compound; system; functional; remark; result
amorphous InGaZnO4 of low density (5.24 g/cm³); "metal with a share of the trapped electrons at an O vacancy holding one H (charge -1; with two electrons trapped on metals)"; r²SCAN ΔSCF; "not checked against measurements; a learned potential made the glass; without the cell's charged background, about 0.2 eV higher per unit of positive charge; some sites may ionize in a larger cell; most sites are probably less stable than at charge +1"; "Ga 2p BE shift vs. the defect-free film's Ga mean (average of 11 Ga sites) -0.55 eV; minimum Ga 2p core-level binding-energy shift over 11 Ga sites (relative to the Ga mean in the defect-free film) -0.92 eV; Ga 2p BE shift vs. the defect-free film's Ga mean (highest of 11 sites occupied by Ga) -0.03 eV; Zn 2p BE shift vs. the defect-free film's Zn mean (average of 11 Zn sites) 0.01 eV; minimum Zn 2p core-level binding-energy shift over 11 Zn sites (relative to the Zn mean in the defect-free film) -0.54 eV; Zn 2p BE shift vs. the defect-free film's Zn mean (highest of 11 sites occupied by Zn) 0.62 eV"
CuAu-I ordered InGaAs2; Sc_Ga, In and Ga in alternate (001) planes (the real alloy is mostly random), charge 0, atom: Ga with 4 As at 2.45 to 2.48 Å, 4.2 Å from the defect; r²SCAN ΔSCF; "such values missed their lab check, which had only other elements; one k-point can split like atoms by about 0.3 eV"; "change in gallium 2p binding energy from its perfect-crystal value -0.02 eV; Ga 2p initial-state CLS vs. defect-free bulk -0.02 eV; final-state contribution to the Ga 2p core-level shift relative to the perfect crystal 0.00 eV"
amorphous indium gallium oxide with an atomic In:Ga ratio of 2:1; "Ga atom (neighbours O at 1.90, 1.97, 2.00, 2.00, 2.03 and 2.03 Å; nearest metal In at 2.87 Å), defect-free quenched configuration #3"; r²SCAN ΔSCF; "not checked against measurements; a learned potential made the glass"; Ga 2p core-level binding energy shift relative to the Ga average in the defect-free film -0.67 eV
a-Ga2O3; "Ga atom (neighbours O at 1.81, 1.85, 1.91 and 1.92 Å; nearest metal Ga at 2.91 Å; 3.85 Å from the defect) at an O vacancy (charge +2; the missing O was bonded to 3 Ga; nearest metals Ga at 1.9 Å, Ga at 2.4 Å, Ga at 2.7 Å, Ga at 3.0 Å and Ga at 3.2 Å)"; r²SCAN ΔSCF; "not checked against measurements; a learned potential made the glass; without the cell's charged background, about 0.2 eV higher per unit of positive charge"; Ga 2p core-level binding energy shift relative to the Ga average in the defect-free film 0.17 eV
amorphous indium gallium oxide with an atomic In:Ga ratio of 1:1; "Ga atom (with a share of the trapped electrons; neighbours O at 1.88, 1.93, 2.01 and 2.31 Å; nearest metal Ga at 2.45 Å; 2.81 Å from the defect) at an O vacancy holding one H (charge -1; as H on metal; the missing O was bonded to 2 In and 2 Ga; nearest metals Ga at 2.3 Å, In at 2.3 Å, Ga at 2.5 Å, In at 2.7 Å and Ga at 2.8 Å)"; LAK ΔSCF on r²SCAN geometries; "not checked against measurements; a learned potential made the glass; it may ionize in a larger cell; metals trap two of the electrons, and in HSE06 such forms are almost never as stable as charge +1; without the cell's charged background, about 0.2 eV higher per unit of positive charge"; Ga 2p core-level binding energy shift relative to the Ga average in the defect-free film -1.24 eV
In-Ga-Zn oxide (amorphous, 3:1:1 metal atomic ratio); "Ga atom (neighbours O at 1.86, 1.87, 1.90 and 1.99 Å; nearest metal Zn at 3.14 Å), defect-free quenched configuration #8"; r²SCAN ΔSCF; "not checked against measurements; a learned potential made the glass"; Ga 2p core-level binding energy shift relative to the Ga average in the defect-free film -0.01 eV
amorphous gallium zinc oxide with an atomic Ga:Zn ratio of 5:1; "Ga atom (with a share of the trapped electrons; neighbours O at 1.84, 1.84 and 1.87 Å; nearest metal Ga at 2.39 Å; 1.76 Å from the defect) at an O vacancy with one H 2.2 Å away (charge -1; as H on metal; the missing O was bonded to 2 Ga and 1 Zn; the metals nearest to the vacant site are Ga at 1.6 Å, Ga at 1.7 Å, Zn at 2.4 Å, Ga at 3.0 Å and Ga at 3.1 Å)"; LAK ΔSCF on r²SCAN geometries; "not checked against measurements; a learned potential made the glass; metals trap two of the electrons; without the cell's charged background, about 0.2 eV higher per unit of positive charge"; Ga 2p core-level binding energy shift relative to the Ga average in the defect-free film -0.72 eV
pseudomorphic Al0.25Ga0.75N/GaN(0001); "Ga atom (bonded to 3 N at 1.96 to 2.00 Å; 1.9 Å from the defect's centre; 3.5 Å into the Al0.25Ga0.75N from the interface at the N face (000-1) of GaN) at an N vacancy (charge 0; spin moment 1 μB; 4.1 Å into the Al0.25Ga0.75N from the interface at the N face (000-1) of GaN) in a stack"; HSE06 ΔSCF; "atoms' shifts narrowly missed their lab check; one small model of the interface; the alloy is an ordered stand-in; the mean of any spin-split line; includes this model's interface dipole"; Ga 2p CLS vs. the mean BE in the defect-free GaN interior -0.23 eV